Calculations on Ba2CaAlGaP4 in Cm with SCAN0 (remark: doubtful: it includes the strain energy of another functional's geometry) yield an energy of mixing ΔE_mix (reference states: Ba2CaAl2P4 and Ba2CaGa2P4, both in space group C2/m) of 0.491 meV/atom.